Computed values

Calculations on Co_i in monoclinic HfO2 (net spin 1 μB at charge 0 and 0 μB at charge -1) with hybrid DFT (HSE06) (remark: a lower electronic state was found; such barriers missed their lab check, and real ones can be far lower) yield a classical electron capture barrier at charge 0 from the configuration coordinate diagram of 0.04 eV and a Marcus activation energy for electron capture by the defect in charge state 0 of 0.03 eV. Calculations on the gas-phase dissociation TeH(NHMe)⁻ (in loosely held pieces) → TeH + NHMe⁻ with ωB97M-V//ωB97X-D3(BJ) (remark: not checked against measurements) yield an E_diss at 0 K of 1.97 eV. With DFT (r2SCAN), we obtain for As_O in β-Ga2O3 (charge -1, on the O site with 3 Ga at 1.84 to 1.94 Å, atom: O with 4 Ga at 1.83 to 2.18 Å, 3.0 Å from the defect) a QTAIM atomic charge of O in the ground state of -1.31 e and a Δq_Bader(O) relative to the pristine bulk of 0.00 e. With rev-vdW-DF2, we obtain for a PtAl2(111) slab (Fm-3m) (outer planes as cut: Al/Pt/Al/Al at depths of 0.0/0.9/1.7/3.4 Å) (remark: not checked against measurements) a workfunction of 4.31 eV. Calculations on the gas-phase reaction Al(N(CH3)2)2Cp → Al(N(CH3)2)2 + Cp with a collision-limit estimate on CCSD(T)//PBE0-D3(BJ) with Lindemann falloff (remark: not checked against measurements) yield a log10 of the upper limit to the rate constant in s⁻¹ at 300 °C in 100 Pa of N2 of -8.5. With rev-vdW-DF2//r²SCAN+rVV10, we obtain for the reaction O-[C6H11]* + MoCl5 → O-MoCl4* + [C6H11]Cl at a full inhibitor layer of 3-hexyne (bound by hexyne + H* → C6H11*; 2.7 per nm²) on OH-terminated a-MoO3 (4.1 OH/nm²) as a model for molybdenum native oxide (1.46 nm² cell) (remark: not checked against measurements; a structure isn't fully relaxed; from a constrained structure, not a true saddle; one patch of a glass that a learned potential made) an ETS relative to the separated reactants of 2.23 eV and an energy barrier with respect to the adsorbed state of 2.86 eV. Calculations on ZrCp(NMe2)3 adsorbed on fluorinated wurtzite ZnO(10-10), with 11.9 F per nm² (coverage 0.50 per nm², intact) with r²SCAN+rVV10 (remark: the surface is metastable, as it has a lower form; a bond of the surface opens) yield a closest bonding distance of adsorbate Zr to surface F of 2.21 angstrom, a closest bonding distance of adsorbate N to surface Zn of 1.93 angstrom, a largest change in Zr–N bond distance upon adsorption of 0.290 angstrom, a largest change in Zr–C bond distance upon adsorption of -0.055 angstrom and a largest change in C–N bond distance upon adsorption of 0.035 angstrom. Calculations on CF adsorbed on bare Co(0001) (coverage 1.19 per nm², intact) with RPBE yield a closest bonding distance of adsorbate C to surface Co of 1.88 angstrom. With rev-vdW-DF2, we obtain for the CH2CH2CH2CHCH ring adsorbed on the Si-terminated (011) face of RhSi in the MnP structure (cell setting b < a < c) a shortest interfacial C–Si bond, adsorbate C to surface Si of 1.95 angstrom and a r_max(C–C), adsorbate-internal bonds of 1.59 angstrom. With r²SCAN+rVV10, we obtain for a C atom (in C4H14N3Ti; bonded to 3 H and N; one of 4 alike) of the adsorbed product of the step N-Ti(NMe2)3* + NH3 → N-Ti(NH2)(NMe2)2* + HNMe2 (earlier: Ti(NMe2)4 binds at N-H and loses NMe2 as HNMe2) on β-Si3N4(0001) termination carrying 6.0 NH2 + 6.0 NH per nm² (coverage 0.67 per nm²) (remark: the product may have lower forms) a shortest C-H bond distance of 1.09 angstrom, a largest bonded C–H distance of 1.10 angstrom, a bond length d(C-N) of 1.45 angstrom and a z coordinate relative to the highest non-hydrogen atom of the slab without adsorbate of 2.4 angstrom. Calculations on the vacancy-mediated Sc self-diffusion jump in ScSi (Cmcm) (3.49 Å jump with fractional vector -0.5, -0.22, -0.5) with LAK + a wind-force scattering model (remark: the same calculation in r2SCAN missed its lab check; its sign is often wrong in transition metals) yield a wind effective valence times resistivity, K, with the current parallel to the atomic jump (negative sign for a wind force along the electron flow) of -200 μΩ·cm. With HSE06 ΔSCF on r²SCAN geometries, we obtain for an In atom (with a share of the trapped electrons; neighbours O at 2.16, 2.23, 2.24, 2.31 and 2.34 Å; nearest metal In at 2.96 Å; 2.6 Å from the defect) at interstitial H (charge -1; as a hydroxyl; nearest metals Zn at 2.4 Å, Zn at 2.4 Å, In at 2.6 Å, In at 2.7 Å and In at 2.9 Å) in amorphous In-Ga-Zn oxide (In:Ga:Zn = 3:1:2) (remark: not checked against measurements; a learned potential made the glass; the structure isn't a minimum in HSE06; it may ionize in a larger cell; metals trap two of the electrons, and in HSE06 such forms are almost never as stable as charge +1; includes a lasting rearrangement of the glass; without the cell's charged background, about 0.2 eV higher per unit of positive charge) a core-electron binding energy shift ΔCEBE of In 3d from the In mean in the defect-free film of -0.08 eV.